Calculated properties

Q: What does r2SCAN+rVV10 give for the reaction Si-H + HBr → Si-Br + H2 of one molecule with one Si-H bond in hydrogenated amorphous silicon carbon nitride (SiCN:H) with 21 at.% H (model composition Si46N32C26H28) (at one 1.49 Å bond picked for a low product, with the attacked Si bonded to 1 H, 2 N and 1 C, and the leaving H to 1 Si, at the transition state) (remark: the glass is a bond-switching model)?
A: The wavenumber of the imaginary mode with the remaining glass immobilised is 267 cm^-1, the Si–H distance for the scissile bond (attacked to departing atom) is 1.68 Å, the separation between the Si under attack and the incoming molecule's Br is 3.19 Å, the d(Br_molecule–H_transferred) is 1.74 Å and the H–H distance between the leaving and transferred atoms is 0.91 Å.

Q: What does r2SCAN+rVV10 give for the reaction Si-O + CH3OH → Si-OCH3 + H-O of one molecule with one Si-O bond in a-SiOCN (11 at.% H, Si40O40N18C10H14 supercell) (at the saddle point for breaking one 1.63 Å bond between the attacked Si (bonded to 4 O) and the leaving O (bonded to 2 Si, bond angle 144°), selected for its low transition state) (remark: the glass is a bond-switching model)?
A: The wavenumber of the imaginary mode with the remaining glass immobilised is 807 cm^-1, the Si–O distance for the scissile bond (attacked to departing atom) is 1.93 Å, the separation between the Si under attack and the incoming molecule's O is 1.80 Å, the d(O_molecule–H_transferred) is 1.24 Å and the distance between the leaving-group oxygen and the transferring hydrogen is 1.19 Å.